formula  symmetry  system  theory  remark  result
thallium indium tantalum sulfide Tl₂InTaS₅  P1̄, triclinic  -  DFT-r2SCAN  -  formation energy -0.79 eV per atom
nickel scandium titanium nitride NiSc₂Ti₃N₆  C2/m, monoclinic  -  DFT-r2SCAN  -  shear modulus 92 GPa; Young's modulus 244 GPa
silver zinc carbide AgZn₅C₃  P1, triclinic  -  DFT-r2SCAN  -  density 6.44 g/cm³; energy above competing phases 34 meV/atom; cohesive energy 3.66 eV/atom; states at Fermi level 0.17 per eV per atom
lutetium oxide Lu₄O₅  C2/m, monoclinic  -  DFT-r2SCAN  -  volume 14.6 Å³ per atom
KCN  P41  -  DFT-r2SCAN  -  volume 17.9 Å³ per atom
magnesium scandium nitride Mg₃ScN₃  Pmma, orthorhombic  -  DFT-r2SCAN  -  net magnetic moment 0.00 μB per atom
intermetallic YMgCo₂  Pmma, orthorhombic  -  DFT-PBEsol  the magnetic order is undecided  largest atomic moment 1.37 μB; magnetisation 0.37 T; size of the spin polarisation at Fermi level 38 %; lead of parallel spins over the best other order 2 meV per magnetic atom
sodium bismuth tin oxide Na₁₁BiSn₄O₁₆  P2, monoclinic  start: HSE06  G₀W₀@HSE06  -  least direct gap by G0W0 from HSE06 3.18 eV; excess of the least direct gap over the band gap by G0W0 from HSE06 0.10 eV
TaFe7C  Cmmm  -  DFT-r2SCAN  -  largest atomic moment 2.79 μB; magnetisation 1.82 T; size of the spin polarisation at Fermi level 15 %; lead of parallel spins over the best other order 116 meV per magnetic atom
SrMn₂Co₂GaAl₂As  P4mm, tetragonal  -  DFT-r2SCAN  -  volume 16.4 Å³ per atom
sodium gallium hydride (NaGaH₄)  I4₁/a, tetragonal  -  DFT-r2SCAN  -  density 2.29 g/cm³; energy above competing phases 9 meV/atom; cohesive energy 2.37 eV/atom
AgSc(TeO3)2  P-3m1  (10-12) surface  DFT-r2SCAN  -  surface energy 0.31 J/m²
manganese iron germanide Mn₅FeGe₂  P4̄m2, tetragonal  -  DFT-r2SCAN  -  shear modulus 68 GPa; Young's modulus 162 GPa
CuCF₆  P2₁, monoclinic  -  r²SCAN+rVV10  -  formation energy -1.95 eV per atom
Fe2AlC  R-3m  -  DFT-PBEsol  -  volume 10.3 Å³ per atom
praseodymium zinc tungsten nitride PrZn₃WN₅  P2₁, monoclinic  -  DFT-r2SCAN  -  density 7.27 g/cm³; energy above competing phases 38 meV/atom
scandium boride Sc₂B  P6̄m2, hexagonal  -  DFT-r2SCAN  -  largest atomic moment 0.47 μB; magnetisation 0.04 T; size of the spin polarisation at Fermi level 3 %; lead of parallel spins over the best other order -4 meV per magnetic atom
Y2PdAs2  P63/mmc  -  DFT-r2SCAN  -  volume 22.1 Å³ per atom
LiBe₄H₅(BH₄)₄  I4, tetragonal  -  DFT-r2SCAN  -  formation energy -0.14 eV per atom
zirconium manganese silicide Zr₂Mn₃Si  P6₃/mmc, hexagonal  no spin  DFT-r2SCAN  -  density 7.31 g/cm³; cohesive energy 4.51 eV/atom; states at Fermi level 0.929 per eV per atom
magnesium iron gallium telluride Mg₃Fe₂Ga₄Te₁₂  I4̄2m, tetragonal  -  r²SCAN+rVV10  -  shear modulus 15 GPa; Young's modulus 38 GPa
c-boron arsenide  -  -  diffusion Monte Carlo on cohesion (with LDA's fixed nodes)  -  cohesive energy by diffusion Monte Carlo 4.67 eV per atom
Sc3HfH8  Pm-3m  -  DFT-r2SCAN  -  formation energy -0.72 eV per atom
LaTiAg6  Pmm2  -  DFT-r2SCAN  -  density 8.68 g/cm³; energy above competing phases 37 meV/atom; cohesive energy 3.35 eV/atom
Ir₂OS₃  P2₁/c, monoclinic  -  r²SCAN+rVV10  -  net magnetic moment 0.00 μB per atom
calcium ruthenium indium germanide CaRuInGe₂  P4/nmm, tetragonal  no spin  DFT-r2SCAN  -  density 6.38 g/cm³; cohesive energy 4.07 eV/atom; states at Fermi level 0.471 per eV per atom
intermetallic NbV₅AuSn  Pmm2, orthorhombic  -  DFT-r2SCAN  -  bulk modulus 139 GPa
BaIn2Ge2As2  R3m  -  r²SCAN+rVV10  -  net magnetic moment 0.00 μB per atom
strontium cobalt palladium arsenide Sr₂CoPdAs₂  P6̄m2, hexagonal  -  DFT-PBEsol  -  shear modulus 35 GPa; Young's modulus 91 GPa
intermetallic GdTi₄Fe₅  P4/m, tetragonal  double counting: fixed, bands: r2scan, kelvin: 600  r²SCAN+DMFT at 600 K with a fixed double counting  -  magnetic ions' share of the states at the poorer edge of the gap by DMFT, taken as 0 if there is no gap or a wide band sets it 0.00 %
LiBaLaTeO₆  R3, rhombohedral  -  the RPA on the volume (on r²SCAN's orbitals)  -  volume by the RPA 12.94 Å³ per atom
LaBi3O6  Cm  no spin  r²SCAN+rVV10  -  formation energy -1.96 eV per atom